First-principles data

When a surface O atom (bonded to H and Si, and to Al of the adsorbate; level with the adsorbate-free surface's top heavy atom) beside the adsorbed product of the step O-AlMe(OiPr)* → O-AlHMe* + Me2C=O (earlier: AlMe2(OiPr) monomer binds at O-H and loses Me as CH4) on α-cristobalite SiO2(101) surface with 4.9 single silanol groups per nm² (coverage 0.61 per nm²) is calculated with HSE06 ΔSCF on r2SCAN+rVV10 geometries (remark: its lab check passed, but had no case like this; the product may have lower forms), the O 1s core ionization energy (relative to the vacuum level of the surface with no adsorbate, calibrated using one experimental peak) is 540.01 eV and the O 1s relative binding energy (substrate line set to zero) is 2.06 eV. We ran PBE0-D3(BJ) on r2SCAN+rVV10 geometries on the reaction Zn-O + CH3OH → Zn-OCH3 + H-O of one molecule with one Zn-O bond in amorphous phase of InGaZnO4 (at one 1.99 Å bond picked for a low product, with the attacked Zn bonded to 5 O, and the leaving O to 1 Ga, 2 Zn and 1 In at angles of 88°, 104° and 137° to the bond) (remark: the same calculation in r2SCAN+rVV10 missed its lab check on reaction energies; a learned potential made the glass; other bonds change too; the search is unsure in glasses with a metal; the molecule splits at another bond first; the attacked bond doesn't fully break) and found that its net reaction energy E_rxn (reference: molecule in vacuum and empty glass matrix, negative values favorable) is 0.31 eV. We ran HSE06 ΔSCF on r2SCAN geometries on a complex of Ta substituting for Zr and an O-site vacancy in monoclinic zirconia (charge -3, on the O site with 3 Zr at 2.05 to 2.16 Å, atom: Zr with 6 O at 2.14 to 2.53 Å and 1 Ta at 2.77 Å, 1.9 Å from the defect) (remark: such values missed their lab check, which had only other elements; less sure, as charge may have moved towards the hole) and found that its Zr 3d core-level shift relative to the perfect crystal is -3.48 eV. When the splitting of adsorbed CoH(PF3)4 into adsorbed Co(PF3)4 and one hydrogen adatom on Si-terminated CoSi2(111) with silicon predeposited at an areal density of 6.1 atoms/nm² (1.49 nm² cell) is calculated with harmonic transition-state theory on r2SCAN+rVV10//rev-vdW-DF2 (remark: the same calculation in rev-vdW-DF2 missed its lab check on clean surfaces' barriers; the barrier may be too low, as DFT didn't follow the whole path), the base-10 logarithm of the forward reaction rate constant in s⁻¹ at 200 °C is 7.6, the base-10 logarithm of the forward reaction rate constant in s⁻¹ at 300 °C is 8.4, the base-10 logarithm of the forward reaction rate constant in s⁻¹ at 400 °C is 9.1 and the log₁₀ of the surface reaction probability per collision from the gas phase at 300 °C is -3.1. We ran ωB97M-V/SMD//B3LYP-D4 on the aqueous cleavage of the Si-N bond of Si(OH)3-NHSi(NH2)3 (a cluster model of silicon nitride) by water (3 further explicit waters, in pure water, associative path) (remark: this method missed its lab check) and found that its electronic energy ΔE of the prereaction complex referenced to the free reactants is -47.4 kJ mol⁻¹, its E_el(TS1) − E_el(separated reactants) for Si–O bond formation with H transfer is 6.6 kJ mol⁻¹, its ΔE_elec of the first intermediate (adduct) vs. separated reactants is -21.9 kJ mol⁻¹, its electronic energy of TS2 (H transfer) relative to the separated reactants is 30.3 kJ mol⁻¹, its E_elec rel. to isolated reactants (2nd intermediate, adduct) is -44.8 kJ mol⁻¹ and its electronic energy ΔE of the third TS (rupture of the Si–N bond) measured from the isolated reactants is -40.3 kJ mol⁻¹. We ran HSE06 hybrid DFT on an O vacancy near the interface of orthorhombic Hf0.5Zr0.5O2(100) on amorphous Al2O3 (5.8 Å into the orthorhombic Hf0.5Zr0.5O2 from interface 2, at a site bonded to 2 Hf + 1 Zr) (remark: one site in one model; this method missed its lab check) and found that its vertical +1 → 0 transition level above the valence band maximum of orthorhombic Hf0.5Zr0.5O2 is 5.07 eV, its Franck-Condon shift in the final state of the +1 → 0 charge transition is 0.94 eV, its vertical 0 → +1 transition level above the valence band maximum of orthorhombic Hf0.5Zr0.5O2 is 3.10 eV, its Franck-Condon shift in the final state of the 0 → +1 charge transition is 1.03 eV and its ΔQ (+1/0) is 3.4 amu^½ Å. When the homogeneous gas reaction in which NbHCl4 and BH3 swap ligands to yield NbH2Cl3 and BH2Cl is calculated with ωB97X-D3(BJ), the ΔS of reaction at 1 bar and 298 K is 30.0 J/(mol K) and the ZPE correction to ΔH_rxn is -0.7 kJ mol⁻¹. When Be on Ti's site in Ti5Si3 (P63/mcm) (the lowest of the inequivalent sites) is calculated with optB86b-vdW on r2SCAN geometries (remark: not checked against measurements), the solution energy of Be relative to bulk Be and bulk Ti is 1.74 eV. When the dissociation of adsorbed SiCl4 into adsorbed SiCl3 and Cl on the F-covered, Si-terminated TaSi2(10-12) surface (15.7 F nm⁻²) (1.53 nm² cell) is calculated with RPBE//rev-vdW-DF2 (remark: the surface itself rearranges; the layer rearranges into a lower form than its reference; the layer has a lower arrangement that the search missed; the barrier may be far too high, as the path may not begin at the reactant's lowest pose; counts from the reactant's rearranged layer; the top may be too high, as its layer is in a higher form than the reactant's; the search may have missed a lower arrangement of the layer; may include a further rebuilding of the surface; the reactant is unbound in this method, so this means little), the E_a from the adsorbed reactant is 3.05 eV. When one Re atom on free-standing monolayer 1H-MoSe2 with O in place of one Se of the upper face is calculated with r2SCAN+rVV10 (remark: this method missed its lab check), the binding energy at the most stable site, relative to the free atom (positive = bound) is 3.44 eV, the E_TS (through-sheet penetration, free atom = 0) is -1.67 eV, the most favourable site energy per Re atom relative to bulk Re is 4.51 eV, the energy change on moving one Re atom from the bulk to the transition state for crossing the sheet is 6.29 eV, the energy at the most stable site relative to an adatom on the pristine sheet is -2.13 eV and the energy of the penetration transition state referenced to the adatom on the pristine sheet is -0.35 eV. We ran HISS on P on Ge's site with added H near the interface of pseudomorphic Si0.5Ge0.5 on Si(001) (3.5 Å into the Si0.5Ge0.5 from interface 1) (remark: one site in one model; shallow levels aren't counted; the passivant doesn't stay bonded at the defect) and found that its thermodynamically stable charge state for E_F at the Si0.5Ge0.5 valence band maximum is 2 e and its equilibrium charge state with E_F at the conduction band edge of Si0.5Ge0.5 is 0.00 e. When the reaction of Zr(OH)F3 with H2O to form Zr(OH)2F2 and HF in the gas phase is calculated with transition-state theory with Eckart tunneling on CCSD(T)//ωB97X-D3(BJ) (remark: the same calculation in ωB97M-V missed its lab check on rates; its basis overbinds saddles with such heavy atoms, so the barrier is probably too low), the log₁₀ of the rate coefficient in cm³ molecule⁻¹ s⁻¹ at 100 °C in the high-pressure limit is -15.1, the log₁₀ of the rate coefficient in cm³ molecule⁻¹ s⁻¹ at 200 °C in the high-pressure limit is -14.1, the log₁₀ of the rate coefficient in cm³ molecule⁻¹ s⁻¹ at 300 °C in the high-pressure limit is -13.8 and the log₁₀ of the rate coefficient in cm³ molecule⁻¹ s⁻¹ at 400 °C in the high-pressure limit is -13.5. We ran rev-vdW-DF2 on CH3OH(ads) → CH3O(ads) + H(ads) on Ru(10-15) at an O precoverage of 8.9 nm⁻² (1.35 nm² cell) (remark: this method missed its lab check on clean surfaces' barriers; the layer rearranges into a higher form than its reference, and a lower one may exist; the search may have missed a lower arrangement of the layer) and found that its E_a from the adsorbed reactant is 1.40 eV, its reverse E_a relative to isolated adsorbed products is 1.09 eV and its ΔE_TS relative to the clean surface (gas-phase reference for both) is 0.91 eV. We ran r2SCAN meta-GGA on HfO2:Eu (6.25 cat%) in the monoclinic P21/c phase with compensating V_O on 1.56% of sites (stress-free, one quasi-random Hf30Eu2O63 cell) (remark: not checked against measurements) and found that its relative energy with respect to the ferroelectric Pca2_1 phase is -46.8 meV per formula unit. When SiH3N(CH3)2* → SiH2N(CH3)2* + H* on Cl-precovered, Si-terminated tetragonal WSi2(112) (8.0 Cl/nm²) (1.24 nm² cell) is calculated with harmonic transition-state theory on optB88-vdW//rev-vdW-DF2 (remark: the same calculation in rev-vdW-DF2 missed its lab check on clean surfaces' barriers; the surface itself rearranges; the layer has a lower arrangement that the search missed; may include a further rebuilding of the surface; may be too fast, as any rise to the separated fragments isn't counted), the base-10 logarithm of the forward reaction rate constant in s⁻¹ at 200 °C is -5.7, the base-10 logarithm of the forward reaction rate constant in s⁻¹ at 300 °C is -2.7 and the base-10 logarithm of the forward reaction rate constant in s⁻¹ at 400 °C is -0.6. When an O atom (neighbours Zn at 1.90 Å (which has 3 O), Zn at 1.92 Å (3 O), Zn at 1.98 Å (4 O), Zn at 2.01 Å (4 O); 3.5 Å from the defect) at an O vacancy holding one H (charge +1; as H on metal; the missing O was bonded to 1 In and 3 Zn; nearest metals In at 2.0 Å, Zn at 2.1 Å, Zn at 2.3 Å, Zn at 3.1 Å and Zn at 3.2 Å) in amorphous ternary oxide containing indium and zinc in a mole ratio of 1 to 5 is calculated with HSE06 on r2SCAN geometries (remark: such values missed their lab check; a learned potential made the glass), the electric quadrupole coupling constant C_Q of the O-17 nucleus is -2.16 MHz and the electric field gradient asymmetry parameter is 0.37. When a tetragonal P4mm PbZr0.5Ti0.5O3(001) slab between two TiC(001) contacts held at the same potential (16 cation planes thick, ending in (Zr,Ti)O2 below and PbO above, ordered alloy, rock-salt TiC strained to fit the film, abrupt single-domain model, polarized away from the top interface, planes counted from the interface that the polarization points away from) is calculated with r2SCAN+rVV10 (remark: not checked against measurements; the electrode is strained by up to 7.7%), the N(E_F) in cation plane 1 is 0.0045 per eV per cation, the N(E_F) in cation plane 2 is 0.00048 per eV per cation, the N(E_F) in cation plane 3 is 0.00014 per eV per cation, the N(E_F) in cation plane 4 is 1.4e-05 per eV per cation, the N(E_F) in cation plane 5 is 8e-06 per eV per cation and the N(E_F) in cation plane 6 is 3.8e-07 per eV per cation. When the reactant complex of the gas-phase protolysis Ir(hfac)(CO)2 + HCOOH → Ir(HCOO)(CO)2 + Hhfac (singlet; Hhfac: hexafluoroacetylacetone (enol), hfac: hexafluoroacetylacetonate) is calculated with ωB97M-V//ωB97X-D3(BJ) (remark: not checked against measurements), the enthalpy minus the summed enthalpies of the isolated reactants, all at 298 K is 0.6 kJ mol⁻¹. When the fragmentation of surface-bound Co(CO)3(NO) into surface-bound Co(CO)3 and NO on CoAl(110) with Al/Co termination and a pre-existing Co adlayer of 17.6 atoms nm⁻² (0.91 nm² cell) is calculated with optB88-vdW//rev-vdW-DF2 (remark: the same calculation in rev-vdW-DF2 missed its lab check on clean surfaces' barriers; it may split as it lands; no saddle was found on the path), the E_max(proposed path) − E(adsorbed reactant) is 0.73 eV. We ran LDA on r2SCAN+rVV10 geometries on a free-standing Hf0.5Zr0.5O2 slab (parent phase: monoclinic P21/c, orientation: (001), cation layers: 6) (Hf and Zr in alternate planes, 2×1 cell, bare, doped with 2 Y for Hf and 1 O vacancy per 53 Å² cell, dopants in the outermost cation layer at the face with the lower vacuum level before doping) (remark: the same calculation in r2SCAN+rVV10 missed its lab check) and found that its energy change on moving Y from the middle of the film to this layer (negative if favorable) is -0.914 eV per Y. When a Ga atom (bonded to 5 O; 3.49 Å from the defect) at an O vacancy (charge +2; the missing O was bonded to 4 Zn; nearest metals Zn at 2.1 Å, Zn at 2.6 Å, Zn at 2.8 Å, Zn at 2.9 Å and Ga at 3.5 Å) in amorphous In-Ga-Zn oxide (In:Ga:Zn = 1:3:6) is calculated with HSE06 on r2SCAN geometries (remark: such values missed their lab check; a learned potential made the glass), the C_Q (e²qQ/h) of ⁷¹Ga is -6.8 MHz. We ran r2SCAN meta-GGA on diffusion of interstitial Au in cubic scandium oxide (path: the lowest for long-range travel, charge +1) (remark: a rival form or path lies close; not checked against measurements) and found that its migration barrier at a hydrostatic volumetric strain of -1.5% is 1.396 eV, its migration barrier at a hydrostatic volumetric strain of +1.5% is 1.160 eV, its diffusion barrier with -2% equibiaxial strain applied in the (001) plane (most favourable orientation) is 1.455 eV, its E_m under [110] uniaxial stress at -1% strain (most favourable orientation) is 1.239 eV and its E_m under [110] uniaxial stress at +1% strain (most favourable orientation) is 1.167 eV. When an O atom (bonded to 3 Ga; 2.80 Å from the defect) at interstitial H (charge -1; as H on metal; nearest metals Ga at 1.6 Å, Zn at 1.9 Å, Ga at 3.0 Å, Ga at 3.2 Å and Ga at 3.2 Å) in amorphous ternary oxide containing gallium and zinc in a mole ratio of 5 to 1 is calculated with HSE06 on r2SCAN geometries (remark: such values missed their lab check; a learned potential made the glass; usually not the lowest form at this charge), the electric quadrupole coupling constant C_Q of the O-17 nucleus is 5.80 MHz. We ran HSE06 on r2SCAN geometries on a metal with a share of the trapped electrons at an O vacancy (charge 0) in amorphous Ga-Zn oxide (Ga:Zn = 2:1) (remark: such values missed their lab check; a learned potential made the glass; some sites include a lasting rearrangement of the glass) and found that its ⁶⁷Zn QCC magnitude (C_Q), avg. of 9 sites where the metal is Zn is 26.2 MHz, its smallest absolute ⁶⁷Zn quadrupole coupling constant C_Q among 9 sites occupied by Zn is 7.7 MHz, its 9-site maximum of the magnitude of C_Q = eQV_zz/h for Zn-67 where the atom in question is Zn is 53.5 MHz, its 1σ dispersion in the magnitude of C_Q (e²qQ/h) for ⁶⁷Zn over 9 zinc sites is 13.9 MHz, its ⁷¹Ga nuclear quadrupole coupling constant C_Q (mean absolute value, 52 sites with Ga in that position) is 22.5 MHz and its ⁷¹Ga nuclear quadrupole coupling constant C_Q (smallest absolute value, 52 sites with Ga in that position) is 10.8 MHz. We ran DFT-LDA on a bilayer of MoSiGeN4 (N-Ge-N-Mo-N-Si-N from the bottom) on MoSiGeN4 (N-Si-N-Mo-N-Ge-N from the bottom) in AbBcBbA AcCbCcA stacking (sites lettered from the bottom, anions in capitals) (remark: not checked against measurements) and found that its energy above the AbBcBbA BaAcAaB stacking is 63.19 meV per unit cell and its van der Waals gap (distance between facing atomic planes) is 3.517 angstrom. When the reaction Nb(CH3)3Cl2* → Nb(CH3)2Cl2* + CH3* on Si-terminated NbSi2(10-12) precovered with 13.7 Si per nm² (1.53 nm² cell) is calculated with harmonic transition-state theory on rev-vdW-DF2 (remark: this method missed its lab check on clean surfaces' barriers; the layer has a lower arrangement that the search missed; the barrier may be too high, as the path starts above the reactants' lowest state; may be too fast, as any rise to the separated fragments isn't counted), the log₁₀ of the surface reaction probability per collision from the gas phase at 300 °C is -5.3. We ran rev-vdW-DF2 on an ordered monolayer of the sulfonic acid C6H6O3S (R-SO3H → RSO3* + ½ H2, R = phenyl) on clean Cu(100) (3.94 molecules per nm², 2 per cell) and found that its mean count of surface attachment bonds is 4 per molecule and its bond length ⟨r(O_mol–Cu_surf)⟩ is 2.20 angstrom. When the oxidation of GeH(SiH3)(OH)-SiH3 (cluster model of SiGe) at the Ge-Si bond by CH₃CO₃H in the presence of HF in water (3 further explicit waters, etchant at 1 mol/L, its parts already together, multistep oxidation) is calculated with ωB97M-V/C-PCM//B3LYP-D4 (remark: this method missed its lab check; ωB97M-V's barriers for Ge and SiGe are far above those from measured etch rates), the Gibbs free energy of activation ΔG‡ at 25 °C for the greatest climb from the reactants or any previously reached minimum is 83.5 kJ mol⁻¹ and the log10(k_Eyring/s⁻¹) per bond at 25 °C with 1 mol/L pre-associated etchant is -1.8. When the aqueous cleavage of the Si-Ge bond of Si(OH)3-GeH3 (a cluster model of SiGe) by water (helped by NH3) (3 further explicit waters, etchant at 1 mol/L, associative path) is calculated with ωB97M-V/SMD//B3LYP-D4 (remark: this method missed its lab check; the change with temperature is unreliable; ωB97M-V's barriers for Ge and SiGe are far above those from measured etch rates), the Gibbs free energy of activation ΔG‡ at 80 °C for the greatest climb from the reactants or any previously reached minimum is 69.7 kJ mol⁻¹ and the log₁₀(k_TST/s⁻¹) per bond (80 °C, [etchant] = 1 M) is 2.6. When a Hf atom (bonded to 6 O at 2.02 to 2.21 Å and 1 H at 2.15 Å; bonded to the added H; 3.2 Å into the monoclinic HfO2(010) from the electrode's outer plane) at H on O's site (1.8 Å into the monoclinic HfO2(010) from the electrode's outer plane) in a stack of monoclinic HfO2(010) film with Mo(110) top and bottom electrodes and 5.6 × 10¹⁴ cm⁻² of extra oxygen is calculated with LAK ΔSCF on r2SCAN geometries (remark: atoms' shifts narrowly missed their lab check; one small model of the interface; a final state screened by an electron from the metal, up to 1 eV under the poorly screened one; the shift's zero is unsure by a few tenths of an eV; the frozen core made Hf's shifts 21% too large in test molecules), the ΔBE(Hf 4f) vs. the defect-free m-HfO2(010) mean at 3–5.5 Å from the metal is -0.35 eV. We ran PBE0-D3(BJ)/SMD//B3LYP-D4 on Si–O bond scission in Si(CH3)3–OSiH3 (low-k SiCOH cluster model) by H3PO4 together with H3O⁺ in water (3 further explicit waters, etchant at 1 mol/L, its parts already together, direct path with no adduct) (remark: this method missed its lab check; the change with temperature is unreliable) and found that its log10(k_Eyring/s⁻¹) per bond at 80 °C with 1 mol/L pre-associated etchant is -3.2 and its log10(k_Eyring/s⁻¹) per bond at 160 °C with 1 mol/L pre-associated etchant is -2.0. We ran RPBE on r2SCAN+rVV10 geometries on a short-circuited Rh(111)/Hf0.5Zr0.5O2(111)/Rh(111) capacitor with the film in the ferroelectric Pca2_1 phase (6 cation planes thick, ordered alloy, fcc Rh strained to fit the film, abrupt single-domain model, polarization counted from cubic fluorite, with 1/2 O added for each outermost cation at its top interface, at the bottom electrode) (remark: the same calculation in r2SCAN+rVV10 missed its lab check; includes any change in the interface's bonding) and found that its change in electron Schottky barrier height on polarization reversal (P away from minus toward the electrode) is -0.02 eV.